When the recoil ejection of SiCl3 from the surface of Si(111), with one H on each top Si atom, then modified (added HCl: 5.2 per nm²) (kick along the outward normal to the group SiCl3 as a whole, which has 1 Si-Si bond to the surface and whose Si lies 1.72 Å below the highest atom, 1.15 nm² cell at 0 K, one trajectory after a recoil of 6.102 eV, the departing fragment being the kicked atoms with any ligands that hung on them, less any that have broken away) is calculated with r2SCAN molecular dynamics, the vertical rise of the escaping fragment at 18.39 fs is 0.54 Å, the vertical rise of the escaping fragment at 35.99 fs is 1.02 Å, the vertical rise of the escaping fragment at 55.79 fs is 1.52 Å, the vertical rise of the escaping fragment at 77.79 fs is 2.02 Å, the vertical rise of the escaping fragment at 104.19 fs is 2.52 Å and the vertical rise of the escaping fragment at 137.19 fs is 3.01 Å.
When the recoil ejection of HfF from the surface of amorphous HfO2 with 6.7 OH per nm², then modified (OH replaced by F: 5.0 per nm²) (kick along the outward normal to the group HfF as a whole, which has 3 Hf-O and 2 Hf-F bonds to the surface and whose Hf lies 1.91 Å below the highest atom, 1.19 nm² cell at 0 K, one trajectory after a recoil of 17.33 eV, the departing fragment being the kicked atoms with any ligands that hung on them, less any that have broken away) is calculated with r2SCAN molecular dynamics (remark: a learned potential made the glass), the vertical rise of the escaping fragment at 13.3 fs is 0.54 Å, the vertical rise of the escaping fragment at 26.8 fs is 1.03 Å, the vertical rise of the escaping fragment at 41.8 fs is 1.50 Å, the vertical rise of the escaping fragment at 64.3 fs is 2.02 Å, the vertical rise of the escaping fragment at 94.3 fs is 2.51 Å and the vertical rise of the escaping fragment at 130.3 fs is 3.00 Å.